First-principles data

Task: estimate the r2SCAN+rVV10 result for HfNa2Se3 in #162.
Answer: volume 23.5 Å³/atom